Simulation summary

Calculations on Mg2Pt8As in P4/mmm, no. 123 with r2SCAN meta-GGA yield a shortest Pt–As bond length of 2.53 Å, a Pt–Pt nearest-neighbor distance of 2.77 Å and a shortest Mg–Pt bond length of 2.78 Å.
With r2SCAN meta-GGA, we obtain for ScMgPt2Ga2 in P-3m1 a shortest Pt–Ga bond length of 2.52 Å, a shortest Mg–Ga bond length of 2.90 Å and a shortest Sc–Pt bond length of 2.95 Å.
With r2SCAN+U, we obtain for CsBe2UCl8 in R-3, no. 148 a shortest Be–Cl bond length of 1.93 Å, a shortest U–Cl bond length of 2.79 Å and a shortest Cs–Cl bond length of 3.67 Å.
Calculations on Ca4FeGa3O10 in P21/c, no. 14 with r2SCAN+U yield a shortest Ga–O bond length of 1.82 Å, a shortest Fe–O bond length of 1.97 Å and a shortest Ca–O bond length of 2.30 Å.
With r2SCAN+U, we obtain for Fe4Ti2O9 in Cc, no. 9 a shortest Ti–O bond length of 1.82 Å and a shortest Fe–O bond length of 1.94 Å.
Calculations on TmTiO3Cl in C2/m, no. 12 with r2SCAN meta-GGA yield a shortest Ti–O bond length of 1.84 Å, a shortest Tm–O bond length of 2.13 Å and a shortest Tm–Cl bond length of 2.77 Å.
Calculations on BaAu2GeS4 in C2221, no. 20 with r2SCAN meta-GGA yield a shortest Ge–S bond length of 2.25 Å, a shortest Au–S bond length of 2.32 Å and a shortest Ba–S bond length of 3.24 Å.
Calculations on ordered TiPdCuIn0.5Ga0.5 in P-4m2, no. 115 with r2SCAN meta-GGA yield a shortest Pd–Ga bond length of 2.63 Å, a shortest Ti–Cu bond length of 2.63 Å, a shortest Ti–Pd bond length of 2.63 Å and a shortest Cu–In bond length of 2.75 Å.
Calculations on Cs2ThBr2Cl4 in C2/m with r2SCAN+rVV10 yield a shortest Th–Cl bond length of 2.68 Å, a shortest Th–Br bond length of 2.85 Å and a shortest Cs–Cl bond length of 3.65 Å.
With r2SCAN+rVV10, we obtain for C8H10N8O2 in P21/c, no. 14 a shortest H–O bond length of 0.98 Å, a shortest H–N bond length of 1.06 Å, a shortest C–H bond length of 1.08 Å, a N–N nearest-neighbor distance of 1.29 Å, a shortest C–N bond length of 1.33 Å and a C–C nearest-neighbor distance of 1.38 Å.
Calculations on C7H18N2O6 in P21, no. 4 with r2SCAN+rVV10 yield a shortest H–O bond length of 0.97 Å, a shortest H–N bond length of 1.05 Å, a shortest C–H bond length of 1.09 Å and a shortest C–O bond length of 1.24 Å.
Calculations on BaPtAuBiSb in P21/m, no. 11 with r2SCAN+rVV10 yield a shortest Pt–Sb bond length of 2.61 Å, a shortest Pt–Bi bond length of 2.80 Å, a shortest Au–Sb bond length of 2.84 Å and a shortest Ba–Au bond length of 3.53 Å.
With r2SCAN meta-GGA, we obtain for NaBaCuF6 in P312 a shortest Cu–F bond length of 1.89 Å, a shortest Na–F bond length of 2.24 Å and a shortest Ba–F bond length of 2.61 Å.
With r2SCAN meta-GGA, we obtain for Ni3AuSi6 in R-3m, no. 166 a shortest Ni–Si bond length of 2.26 Å and a shortest Ni–Au bond length of 2.54 Å.
Calculations on LaBiSe3 in Cmcm with r2SCAN+rVV10 yield a shortest Bi–Se bond length of 2.83 Å and a shortest La–Se bond length of 2.97 Å.
Calculations on Sr6Au5 in Immm with r2SCAN meta-GGA yield a shortest Sr–Au bond length of 3.27 Å.
With r2SCAN+rVV10, we obtain for FrBiHgTe3 in Cmcm, no. 63 a shortest Hg–Te bond length of 2.81 Å, a shortest Bi–Te bond length of 3.14 Å and a shortest Fr–Te bond length of 3.91 Å.
Calculations on C7H7IN2O3 in P-1 with r2SCAN+rVV10 yield a shortest C–I bond length of 2.10 Å.
Calculations on AgCuRhO4 in Imma, no. 74 with r2SCAN meta-GGA yield a shortest Cu–O bond length of 1.91 Å, a shortest Rh–O bond length of 1.98 Å and a shortest Ag–O bond length of 2.18 Å.
Calculations on Hg3GeS2F6 in P-3m1, no. 164 with r2SCAN+rVV10 yield a shortest Ge–F bond length of 1.80 Å and a shortest Hg–S bond length of 2.36 Å.
Calculations on Pd14CuSn in Amm2 with r2SCAN meta-GGA yield a shortest Pd–Cu bond length of 2.72 Å, a shortest Pd–Sn bond length of 2.73 Å and a Pd–Pd nearest-neighbor distance of 2.74 Å.
With r2SCAN meta-GGA, we obtain for Tb3Ni13B2 in P6/mmm a shortest Ni–B bond length of 2.02 Å, a Ni–Ni nearest-neighbor distance of 2.41 Å, a shortest Tb–B bond length of 2.83 Å and a shortest Tb–Ni bond length of 2.84 Å.
Calculations on MnRh14Ir in P4/mmm, no. 123 with r2SCAN meta-GGA yield a Rh–Rh nearest-neighbor distance of 2.68 Å, a shortest Mn–Rh bond length of 2.69 Å and a shortest Rh–Ir bond length of 2.69 Å.
With r2SCAN meta-GGA, we obtain for Y10Mg3Ru in P63/mmc, no. 194 a shortest Y–Ru bond length of 2.80 Å and a shortest Y–Mg bond length of 3.13 Å.
With r2SCAN+U, we obtain for Sr2YCu2NiO7 in Ima2 a shortest Ni–O bond length of 1.84 Å, a shortest Cu–O bond length of 1.93 Å, a shortest Y–O bond length of 2.36 Å and a shortest Sr–O bond length of 2.43 Å.
Calculations on Na2NiSe2 in Cmc21, no. 36 with r2SCAN meta-GGA yield a shortest Ni–Se bond length of 2.35 Å and a shortest Na–Se bond length of 2.93 Å.
With r2SCAN meta-GGA, we obtain for Ni5ZnB2 in Immm, no. 71 a shortest Ni–B bond length of 2.00 Å and a shortest Ni–Zn bond length of 2.52 Å.
With r2SCAN meta-GGA, we obtain for Zr4NiAu in P4/mcc, no. 124 an Au–Au nearest-neighbor distance of 2.70 Å, a Ni–Ni nearest-neighbor distance of 2.70 Å and a shortest Zr–Ni bond length of 2.75 Å.
Calculations on Ni3CrSe4 in P-43m with r2SCAN meta-GGA yield a shortest Cr–Se bond length of 2.32 Å and a shortest Ni–Se bond length of 2.33 Å.
Calculations on Zr4FePt in I422, no. 97 with r2SCAN meta-GGA yield a shortest Fe–Pt bond length of 2.66 Å and a shortest Zr–Fe bond length of 2.84 Å.
Calculations on CsHgGa2Br8 in R-3, no. 148 with r2SCAN+rVV10 yield a shortest Ga–Br bond length of 2.33 Å, a shortest Hg–Br bond length of 3.10 Å and a shortest Cs–Br bond length of 3.77 Å.
Calculations on CaPbMnCl6 in P-31c, no. 163 with r2SCAN+U+rVV10 yield a shortest Mn–Cl bond length of 2.54 Å, a shortest Ca–Cl bond length of 2.72 Å and a shortest Pb–Cl bond length of 2.89 Å.